First-principles data

compound, space group, case, functional, remark, substitution energy [eV]
LaZrNi4Ga2, P-6m2, "Pb substituting for Ga, 1 in 8", PET-OMAD-S (machine-learned potential), -, 1.09
chalcopyrite CdSiP₂, -, "Br_P defect, 1 in 16", HSE06 hybrid DFT, -, 1.86
tetragonal InCd₂AgSe₄, I4̄2m, "Zn_Ag defect, 1 in 4", r²SCAN+rVV10+SOC, -, -0.09
tetragonal AgNiCo₂, P4/mmm, "Al_Ni defect, 1 in 8", r2SCAN meta-GGA, doubtful, -1.04